First-principles data

a-Zr₂Al₂O₇, reaction Al-O + HF → Al-F + H-O of one molecule with one Al-O bond, at one typical 2 Å bond of the attacked AlO6 unit, leaving O shared by 2 Al and 1 Zr, its other bonds at 98° and 126° to this one by PBE0-D3(BJ) on r2SCAN+rVV10 geometries (remark: a learned potential made the glass) -> calculated Eg (Γ point, unreacted cell without the molecule) 5.81 eV
a-Si₃N₄, reaction Si-N + H2 → Si-H + H-N of one molecule with one Si-N bond, one bond chosen as representative, 1.74 Å long, coordination 4 N at the attacked Si and 3 Si at the leaving N, angles to the bond at that N 109° and 130° by PBE0-D3(BJ) on r2SCAN+rVV10 geometries (remark: a learned potential made the glass) -> calculated Eg (Γ point, unreacted cell without the molecule) 4.89 eV, calculated supercell band gap at Γ with the unreacted molecule nearby 4.91 eV
densified amorphous SiO2, reaction Si-O + HF → Si-F + H-O of one molecule with one Si-O bond, at one 1.63 Å bond picked as typical, with the attacked Si bonded to 4 O, and the leaving O to 2 Si at an angle of 131° to the bond by PBE0-D3(BJ) on r2SCAN+rVV10 geometries (remark: the glass is a bond-switching model) -> calculated Eg (Γ point, unreacted cell without the molecule) 8.19 eV, calculated supercell band gap at Γ with the unreacted molecule nearby 8.19 eV, calculated band gap Eg of the simulation cell (Γ point, product) 8.16 eV
phosphosilicate glass with one P to eight Si (modelled as Si32P4O74), reaction P-O + HF → P-F + H-O of one molecule with one P-O bond, at one 1.55 Å bond picked as typical, with the attacked P bonded to 4 O, and the leaving O to 1 P and 1 Si at an angle of 147° to the bond by PBE0-D3(BJ) on r2SCAN+rVV10 geometries (remark: the glass is a bond-switching model) -> calculated Eg (Γ point, unreacted cell without the molecule) 7.79 eV, calculated supercell band gap at Γ with the unreacted molecule nearby 7.98 eV, calculated band gap Eg of the simulation cell (Γ point, product) 8.04 eV
H-containing amorphous SiBCN (8 at.% H, simulated as Si₂₈B₂₄N₅₄C₈H₁₀), reaction Si-N + NH3 → Si-NH2 + H-N of one molecule with one Si-N bond, cleavage of one typical 1.67 Å bond between the attacked Si (bonded to 3 N, 1 C) and N (bonded to 3 Si, at 124° and 140° to the cleaved bond) by PBE0-D3(BJ) on r2SCAN+rVV10 geometries (remark: the glass is a bond-switching model; this glass's gap and easiest reactions may be those of defects) -> calculated Eg (Γ point, unreacted cell without the molecule) 3.82 eV, calculated supercell band gap at Γ with the unreacted molecule nearby 3.92 eV
amorphous SiC:H with a hydrogen content of 42 at.% (simulation cell Si₄₀C₄₄H₆₀), reaction Si-CH3 + NH3 → Si-NH2 + CH4 of one molecule with one Si-CH3 bond, site: one bond selected for low TS energy, length: 1.85 Å, attacked Si neighbours: 4 C, leaving C neighbours: 3 H + 1 Si, angles to the bond at C: 105°, 111°, 116° by PBE0-D3(BJ) on r2SCAN+rVV10 geometries (remark: the glass is a bond-switching model) -> calculated Eg (Γ point, unreacted cell without the molecule) 4.57 eV, calculated supercell band gap at Γ with the unreacted molecule nearby 4.55 eV, calculated E_LUMO − E_HOMO at Γ for the TS cell 4.52 eV, calculated band gap Eg of the simulation cell (Γ point, product) 4.57 eV
bridged organosilica glass (SiCOH) with 25% CH₂ and 75% O bridges (simulated as Si₃₂C₁₆O₄₈H₃₂), reaction Si-C + H2O → Si-OH + H-C of one molecule with one Si-C bond, at one 1.87 Å Si–C linkage selected for a low-energy final state, target Si bonded to 2 O and 2 C, leaving C to 2 H and 2 Si, with Si–C–X angles of 107°, 111° and 116° by PBE0-D3(BJ) on r2SCAN+rVV10 geometries (remark: the glass is a bond-switching model) -> calculated Eg (Γ point, unreacted cell without the molecule) 7.13 eV, calculated supercell band gap at Γ with the unreacted molecule nearby 7.17 eV, calculated E_LUMO − E_HOMO at Γ for the TS cell 7.13 eV, calculated band gap Eg of the simulation cell (Γ point, product) 7.31 eV
SiOₓ (amorphous, x = 1.5, cell formula Si₄₄O₆₆), reaction Si-Si + NH3 → Si-NH2 + H-Si of one molecule with one Si-Si bond, breaking one 2.42 Å bond picked to give a low-energy transition state, where the target Si bonds to 2 O and 2 Si and the outgoing Si to 2 O and 2 Si, making angles of 102°, 111° and 117° with the bond being broken by PBE0-D3(BJ) on r2SCAN+rVV10 geometries (remark: the glass is a bond-switching model) -> calculated Eg (Γ point, unreacted cell without the molecule) 4.65 eV, calculated supercell band gap at Γ with the unreacted molecule nearby 4.00 eV, calculated E_LUMO − E_HOMO at Γ for the TS cell 3.34 eV, calculated band gap Eg of the simulation cell (Γ point, product) 4.90 eV
hydrogenated amorphous silicon carbonitride (SiCN:H) with 39% H (modelled as Si36N22C28H54), reaction Si-N + HCl → Si-Cl + H-N of one molecule with one Si-N bond, at one 1.77 Å bond picked as typical, with the attacked Si bonded to 3 N and 1 C, and the leaving N to 3 Si at angles of 118° and 122° to the bond by r2SCAN+rVV10 (remark: the glass is a bond-switching model) -> calculated Eg (Γ point, unreacted cell without the molecule) 3.94 eV, calculated band gap Eg of the simulation cell (Γ point, product) 4.10 eV
amorphous SiO₂ (OH/Si = 1/6, modeled as Si₃₆O₇₅H₆), reaction Si-O + NH3 → Si-NH2 + H-O of one molecule with one Si-O bond, for one 1.64 Å Si–O bond chosen for its low-energy transition state, attacked Si coordinated by 4 O, leaving O by 2 Si, Si–O–Si angle 120° by PBE0-D3(BJ) on r2SCAN+rVV10 geometries (remark: the glass is a bond-switching model) -> calculated Eg (Γ point, unreacted cell without the molecule) 8.18 eV, calculated supercell band gap at Γ with the unreacted molecule nearby 7.51 eV, calculated E_LUMO − E_HOMO at Γ for the TS cell 6.98 eV, calculated band gap Eg of the simulation cell (Γ point, product) 7.28 eV
a-MgAl₂O₄, reaction Al-O + H2O → Al-OH + H-O of one molecule with one Al-O bond, one scissile bond of 1.75 Å chosen for a low-energy product, 4 O around the attacked Al, 2 Al and 1 Mg around the leaving O at 96° and 132° to the scissile bond by PBE0-D3(BJ) on r2SCAN+rVV10 geometries (remark: a learned potential made the glass) -> calculated Eg (Γ point, unreacted cell without the molecule) 6.06 eV
a-Ta₂O₅, reaction Ta-O + H2 → Ta-H + H-O of one molecule with one Ta-O bond, one bond selected for low TS and product energies, r = 1.98 Å, CN(attacked Ta) = 5 O, CN(leaving O) = 2 Ta, angle at the leaving atom 105° by PBE0-D3(BJ) on r2SCAN+rVV10 geometries (remark: a learned potential made the glass; reducing the cations instead may be far more favourable; the attacked bond doesn't fully break) -> calculated E_LUMO − E_HOMO at Γ for the TS cell 4.86 eV, calculated band gap Eg of the simulation cell (Γ point, product) 5.45 eV
amorphous TiO2, reaction Ti-O + H2O → Ti-OH + H-O of one molecule with one Ti-O bond, at one 1.92 Å bond picked as typical, with the attacked Ti bonded to 6 O, and the leaving O to 3 Ti at angles of 97° and 155° to the bond by PBE0-D3(BJ) on r2SCAN+rVV10 geometries (remark: a learned potential made the glass; the attacked bond doesn't fully break) -> calculated band gap Eg of the simulation cell (Γ point, product) 4.71 eV
BPSG with an atomic ratio B:P:Si = 3:2:14 (modeled as Si₂₈B₆P₄O₇₅), reaction B-O + HF → B-F + H-O of one molecule with one B-O bond, for cleavage of one typical 1.36 Å bond between the B under attack (bound to 3 O) and the departing O (bound to 1 B and 1 Si, bond angle 127°) by PBE0-D3(BJ) on r2SCAN+rVV10 geometries (remark: the glass is a bond-switching model; the attacked bond doesn't fully break) -> calculated E_LUMO − E_HOMO at Γ for the TS cell 7.77 eV, calculated band gap Eg of the simulation cell (Γ point, product) 7.76 eV
amorphous organosilicate dielectric (SiCOH) averaging 0.67 methyl groups per silicon atom (simulated as Si₂₇C₁₈O₄₅H₅₄), reaction Si-O + HF → Si-F + H-O of one molecule with one Si-O bond, site selected as typical, Si–O distance 1.63 Å, first shell of 3 O and 1 C for the attacked Si and 2 Si for the leaving O, Si–O–Si = 148° by PBE0-D3(BJ) on r2SCAN+rVV10 geometries (remark: the glass is a bond-switching model) -> calculated Eg (Γ point, unreacted cell without the molecule) 7.88 eV, calculated supercell band gap at Γ with the unreacted molecule nearby 7.91 eV, calculated band gap Eg of the simulation cell (Γ point, product) 8.00 eV
a-La₂O₃, reaction La-O + HF → La-F + H-O of one molecule with one La-O bond, attack on the La of an LaO6 unit at one 2.36 Å bond chosen for a low saddle point, leaving O shared by 3 La at 106° and 106° to that bond by PBE0-D3(BJ) on r2SCAN+rVV10 geometries (remark: a learned potential made the glass) -> calculated Eg (Γ point, unreacted cell without the molecule) 5.65 eV